Calculated properties

formula, system, theory, remark, isotropic ²⁷Al HFCC [MHz], b(²⁷Al) = (A_∥ − A_iso)/2 [MHz]
aluminium nitride, "(O(N)–Sc(Al)) defect complex, charge 0, spin 1/2, about C1 symmetry, nucleus: Al with 4 N at 1.87 to 1.91 Å, 3.0 Å from the atom with the most spin", r²SCAN on HSE06 geometries, the isotropic part lacks core polarization, -5.97, 3.70